First-principles data

Ru(0001), with a quarter layer of O in hcp hollows (2×2), surface Ru atom (bonded to 9 Ru, and to O of the adsorbate; 1.2 Å below the adsorbate-free surface's top heavy atom) beside intact adsorbed Si(OEt)4, coverage 0.99 per nm² / r²SCAN+rVV10 / shortest bond length Ru-Ru 2.58 Å / longest bond length Ru-Ru 2.72 Å / bond length Ru-O (to the adsorbate) 2.42 Å
amorphous oxide with a metal composition of In:Ga:Zn = 1:1:2, O atom (bonded to 2 In and 2 Zn; 2.73 Å from the defect) at an O vacancy holding two H (charge +2; as one H on metal and a hydroxyl; the missing O was bonded to 1 In, 1 Ga and 2 Zn; nearest metals In at 2.0 Å, Zn at 2.2 Å, Zn at 2.4 Å, Ga at 2.6 Å and Zn at 3.5 Å) / r²SCAN (remark: such values missed their lab check; a learned potential made the glass; includes a lasting rearrangement of the glass) / quadrupole coupling C_Q of ¹⁷O -1.76 MHz / field-gradient asymmetry η 0.59
ZnInGaO4 (space group R3m), Hf on In's site, with the pure elements as reservoirs / HSE (remark: a hybrid suits this metal reservoir poorly; not checked against measurements) / formation energy with Fermi level in mid gap -6.28 eV / most stable charge with Fermi level in mid gap 1 e / formation energy with Fermi level at valence band top (charge +1) -7.79 eV
an O dangling bond (backed by two Hf) with F in place of the O near the interface of amorphous HfO2 on monolayer WSe2, 1.1 Å into the amorphous HfO2 from interface 1 / HISS (remark: one site in one model; shallow levels aren't counted) / stable charge across the gap of monolayer WSe2 0.00 e
the aqueous oxidation of the Si-Si bond of Si(OH)3-SiH3 (a cluster model of silicon) by H2O2 with H3O⁺, 3 further explicit waters, etchant at 1 mol/L, its parts already together, multistep oxidation / r²SCAN-D4/SMD//B3LYP-D4 (remark: this method missed its lab check) / Gibbs energy of the reactant complex relative to the separated reactants (25 °C) 9.2 kJ/mol / Gibbs energy of the first transition state relative to the separated reactants (Si-O forms and 2 H transfers, 25 °C) 60.9 kJ/mol / Gibbs energy of the intermediate relative to the separated reactants (adduct, 25 °C) 50.8 kJ/mol / Gibbs energy of the second transition state relative to the separated reactants (Si-O forms, Si-Si breaks, O-O breaks and 2 H transfers, 25 °C) 48.0 kJ/mol / Gibbs energy of the product complex relative to the separated reactants (25 °C) -538.5 kJ/mol
CH$_{3}$CHNHCH$_{3}$(a) → CH$_{3}$CNHCH$_{3}$(a) + H(a) on NiSi(111)-Ni/Si / r²SCAN+rVV10//rev-vdW-DF2 (remark: the same calculation in rev-vdW-DF2 missed its lab check; the barrier may be too low, as DFT didn't follow the whole path) / activation barrier from the adsorbed reactant 1.25 eV
AlN(10-10) surface terminated by one NH$_{2}$ per top-layer Al and one H per top-layer N, reaction N-H* + HfCl4 → N-HfCl3* + HCl (first ligand exchange), surface supercell of 0.93 nm² / RPBE//r²SCAN+rVV10 (remark: r2SCAN+rVV10 missed its lab check on barriers; other bonds change too) / activation barrier (from the adsorbed state) 0.79 eV / transition-state energy (relative to the separated reactants) 0.34 eV / reverse barrier (from an intermediate) 0.54 eV / overall barrier (largest rise from any state to a later one, desorption included) 1.00 eV
Mo_Si defect 5.4 Å beneath the Sc-terminated (010) surface of ScSi, axes c < a < b / rev-vdW-DF2 (remark: this method missed its lab check on pure metals) / substitution energy (Mo taken from solid Mo, Si returned to solid Si) 3.22 eV
gas-phase reaction Al(CH3CH(CH2)CH3)2I → Al(CH3CH(CH2)CH3)(CH3CHCH2)I + CH3 / r²SCAN-D4//PBE0-D3(BJ) (remark: not checked against measurements) / reaction enthalpy at 298 K 282.9 kJ/mol
the gas-phase ion-pair formation e⁻ + CF3CH2CHF2 → CF3CH2⁻ + CHF2⁺ + e⁻, parent molecule: 1,1,1,3,3-pentafluoropropane / PBE0-D3(BJ)//ωB97X-D3(BJ) (remark: not checked against measurements) / thermochemical threshold energy at 0 K 11.34 eV
a bilayer of H-MoSTe (Te-Mo-S from the bottom) on MoSe2 in AbA BaB stacking, sites lettered from the bottom, anions in capitals, strained to a common lattice / HSE06 on r²SCAN+rVV10 geometries (remark: not checked against measurements) / calculated band gap 0.95 eV
the reaction HCHO* → CH2* + O* on Ni-terminated δ-Ni2Si(100) (axes b < a < c) / rev-vdW-DF2 (remark: not checked against measurements) / reaction energy (each species adsorbed separately) -0.51 eV
ordered Ga$_{0.125}$Al$_{0.875}$N (space group Cm), magnesium-for-aluminum substitution, ordered alloy, Wyckoff position 2a, coordinated by 4 N at an average distance of 1.90 Å / HSE (remark: the host's gap may be too narrow; not checked against measurements) / transition level above valence band (0/-1) 0.61 eV / transition level below conduction band (0/-1) 4.62 eV
wurtzite AlN alloyed with Zn and Si at 16.7% and 16.7% of the cation sites, respectively, (0001) film, +2% biaxial strain, one Al$_{32}$Zn$_{8}$Si$_{8}$N$_{48}$ SQS / GGA-PBEsol (remark: the same calculation in r2SCAN+rVV10 missed its lab check) / optical permittivity perpendicular to c 4.93 / optical permittivity along c 5.10
stepped 4H-SiC(000-1) surface with bilayer steps, H-terminated except at the reaction site, reaction N2(g) → N2* (addition to dangling bonds; one N atom bonds to each site) at an atom of a step's edge and a top atom bonded to it (bare Si and bare C), surface supercell of 2.62 nm² / transition-state theory on RPBE//r²SCAN+rVV10 (remark: r2SCAN+rVV10 missed its lab check on barriers) / log10 of the rate of crossing the barrier in s⁻¹ (from the gas at 1 Torr, per free site, 1100 °C) -3.5 / log10 of the rate of crossing the barrier in s⁻¹ (from the gas at 1 Torr, per free site, 1350 °C) -2.6 / log10 of the rate of crossing the barrier in s⁻¹ (from the gas at 1 Torr, per free site, 1600 °C) -1.9
Ge, B$_{\mathrm{i}}$ migration, path: the lowest for long-range travel, charge +1 / HSE / migration barrier 0.54 eV